BaSrZr2O6 [I-42m]; rigid-ion Morse (force field); bulk modulus 158 GPa
Na2LaSbTe3S [Pm]; PET-OMAD-S (machine-learned potential); bulk modulus 26 GPa
Ti4Pt3NiGe4 [P-4m2]; DFT-PBEsol; bulk modulus 165 GPa
rhombohedral Co₃Cu₄ [R3, rhombohedral]; EAM (force field); bulk modulus 130 GPa
tetragonal Sc₃AuAl₂ [P4/mmm, tetragonal]; PET-OMat-S (machine-learned potential); bulk modulus 81 GPa
monoclinic Hf₆C₃O₂ [C2/m, monoclinic]; DFT-PBEsol; bulk modulus 212 GPa
Ba2Au6Tl3In3 [Pm]; SevenNet-l3i5 (machine-learned potential); bulk modulus 38 GPa
orthorhombic InAlBP₃ [Imm2, orthorhombic]; DFT-PBEsol; bulk modulus 95 GPa
monoclinic Cr₂CuAgSbS₆ [C2, monoclinic]; DFT (r2SCAN); bulk modulus 58 GPa
tetragonal ZrPdIn₅ [P4/mmm, tetragonal]; DFT-PBEsol; bulk modulus 86 GPa
cubic ordered AlTe₀.₂₅S₀.₇₅ [Pm3̄m, cubic]; PET-OMat-S (machine-learned potential); bulk modulus 69 GPa
monoclinic K₄AuBr₂Cl [P2/m, monoclinic]; PET-OMAD-S (machine-learned potential); bulk modulus 13 GPa
tetragonal La₂AsSe [I4₁/amd, tetragonal]; PET-OMAD-S (machine-learned potential); bulk modulus 76 GPa
MoIr4Cu3Al4 [C2]; PET-OMat-S (machine-learned potential); bulk modulus 187 GPa
W2AlInO8 [Cm]; PET-OMat-S (machine-learned potential) (remark: doubtful); bulk modulus 197 GPa
tetragonal TiNbAu [P4/nmm, tetragonal]; DFT-PBEsol; bulk modulus 167 GPa
rhombohedral CoRh₂SeS₃ [R3̄m, rhombohedral]; DFT-PBEsol; bulk modulus 150 GPa
monoclinic ordered ZnSe₀.₂₅Te₀.₇₅ [Cm, monoclinic]; DFT (r2SCAN); bulk modulus 53 GPa
orthorhombic Mg₃RuPd₂InGe₂ [Amm2, orthorhombic]; DFT-PBEsol; bulk modulus 106 GPa
monoclinic ordered Cd₀.₄Hg₀.₆S₀.₄Se₀.₆ [Cm, monoclinic]; Stillinger-Weber (force field); bulk modulus 57 GPa
tetragonal WPtCu [P4/nmm, tetragonal]; DFT-PBEsol; bulk modulus 249 GPa
tetragonal Cs₂NbCl₄Br₂ [I4/mmm, tetragonal]; DFT (r2SCAN); bulk modulus 12 GPa
monoclinic Gd₂Ge₂O₇ (gadolinium pyrogermanate) [C2/m, monoclinic]; SevenNet-0 (machine-learned potential); bulk modulus 118 GPa
monoclinic ordered NbRhAs₀.₂₅P₀.₇₅ [Pm, monoclinic]; PET-MAD-S 1.6 (machine-learned potential); bulk modulus 206 GPa
tetragonal Ru₂CoAl₃ [I4/mmm, tetragonal]; DFT-PBEsol; bulk modulus 209 GPa
Al2Se2Te [Immm]; HISS; bulk modulus 58 GPa
trigonal RuCu₂Al₆ [P3̄m1, trigonal]; PET-MAD-S 1.6 (machine-learned potential); bulk modulus 105 GPa
CsK2InBr4 [I4/mmm]; hybrid DFT (HSE06); bulk modulus 14 GPa
orthorhombic MnFe₃PdNi₅ [Pmm2, orthorhombic]; DFT-PBEsol; bulk modulus 119 GPa
orthorhombic CaLa₂Ni₂ [Cmmm, orthorhombic]; DFT-PBEsol; bulk modulus 42 GPa
tetragonal Cd₅OS₄ [I4̄m2, tetragonal]; SevenNet-0 (machine-learned potential); bulk modulus 58 GPa
rhombohedral IrCo₂NiGa₄ [R3̄m, rhombohedral]; PET-OMat-S (machine-learned potential); bulk modulus 162 GPa